{"compound": "cubic Cu3Fe4CmO12", "space_group": "#204", "method": "r2SCAN+U shifted to the HSE06 gap", "direct optical absorption coefficient α at λ = 589 nm [per μm]": 4.5, "maximum theoretical PV efficiency for a 0.5-micrometer-thick absorber (direct absorption only) [%]": 21.1}
{"compound": "pyrite-type cobalt phosphosulphide", "method": "r2SCAN shifted to the HSE06 gap", "direct optical absorption coefficient α at λ = 589 nm [per μm]": 0.00, "maximum theoretical PV efficiency for a 0.5-micrometer-thick absorber (direct absorption only) [%]": 10.7}
{"compound": "Cs2PbPdCl6", "space_group": "Fm-3m", "method": "r2SCAN+rVV10 shifted to the HSE06 gap", "direct optical absorption coefficient α at λ = 589 nm [per μm]": 43, "maximum theoretical PV efficiency for a 0.5-micrometer-thick absorber (direct absorption only) [%]": 29.4}
{"compound": "CsRb2Bi", "space_group": "Fm-3m", "method": "r2SCAN shifted to the HSE06 gap+SOC", "direct optical absorption coefficient α at λ = 589 nm [per μm]": 27, "maximum theoretical PV efficiency for a 0.5-micrometer-thick absorber (direct absorption only) [%]": 14.7}
{"compound": "cubic RhAsSe", "space_group": "#198", "method": "r2SCAN shifted to the HSE06 gap", "direct optical absorption coefficient α at λ = 589 nm [per μm]": 11, "maximum theoretical PV efficiency for a 0.5-micrometer-thick absorber (direct absorption only) [%]": 17.2}
{"compound": "half-Heusler NiHfSi", "method": "r2SCAN shifted to the HSE06 gap", "direct optical absorption coefficient α at λ = 589 nm [per μm]": 36, "maximum theoretical PV efficiency for a 0.5-micrometer-thick absorber (direct absorption only) [%]": 13.3}
{"compound": "cubic MoLiFr2I6", "space_group": "#225", "method": "r2SCAN+U+rVV10 shifted to the HSE06 gap", "direct optical absorption coefficient α at λ = 589 nm [per μm]": 0.00, "maximum theoretical PV efficiency for a 0.5-micrometer-thick absorber (direct absorption only) [%]": 5.1}
{"compound": "cubic CrSc2H6", "space_group": "#225", "method": "r2SCAN shifted to the HSE06 gap", "direct optical absorption coefficient α at λ = 589 nm [per μm]": 17, "maximum theoretical PV efficiency for a 0.5-micrometer-thick absorber (direct absorption only) [%]": 30.6}
{"compound": "cubic Ca6Ge2O", "space_group": "#225", "method": "r2SCAN shifted to the HSE06 gap", "direct optical absorption coefficient α at λ = 589 nm [per μm]": 38, "maximum theoretical PV efficiency for a 0.5-micrometer-thick absorber (direct absorption only) [%]": 24.0}
{"compound": "CoMnCr4S8", "space_group": "F-43m", "method": "r2SCAN shifted to the HSE06 gap", "direct optical absorption coefficient α at λ = 589 nm [per μm]": 0.00, "maximum theoretical PV efficiency for a 0.5-micrometer-thick absorber (direct absorption only) [%]": 13.3}
{"compound": "pyrochlore Ir2Pb2O7", "method": "r2SCAN shifted to the HSE06 gap+SOC", "direct optical absorption coefficient α at λ = 589 nm [per μm]": 70, "maximum theoretical PV efficiency for a 0.5-micrometer-thick absorber (direct absorption only) [%]": 15.6}
{"compound": "cubic CuAgK2F6", "space_group": "#225", "method": "r2SCAN shifted to the HSE06 gap", "direct optical absorption coefficient α at λ = 589 nm [per μm]": 71, "maximum theoretical PV efficiency for a 0.5-micrometer-thick absorber (direct absorption only) [%]": 32.7}
{"compound": "rock-salt thallous bromide", "method": "r2SCAN+rVV10 shifted to the HSE06 gap", "direct optical absorption coefficient α at λ = 589 nm [per μm]": 0.00, "maximum theoretical PV efficiency for a 0.5-micrometer-thick absorber (direct absorption only) [%]": 7.7}
{"compound": "Y2Ni2O7", "space_group": "Fd-3m", "method": "r2SCAN+U shifted to the HSE06 gap", "direct optical absorption coefficient α at λ = 589 nm [per μm]": 7.9, "maximum theoretical PV efficiency for a 0.5-micrometer-thick absorber (direct absorption only) [%]": 26.1}
{"compound": "cubic Cr4FeCdS8", "space_group": "#216", "method": "r2SCAN shifted to the HSE06 gap", "direct optical absorption coefficient α at λ = 589 nm [per μm]": 3.6, "maximum theoretical PV efficiency for a 0.5-micrometer-thick absorber (direct absorption only) [%]": 18.1}
{"compound": "cubic OsAlSr2O6", "space_group": "#225", "method": "r2SCAN shifted to the HSE06 gap", "direct optical absorption coefficient α at λ = 589 nm [per μm]": 0.00, "maximum theoretical PV efficiency for a 0.5-micrometer-thick absorber (direct absorption only) [%]": 6.8}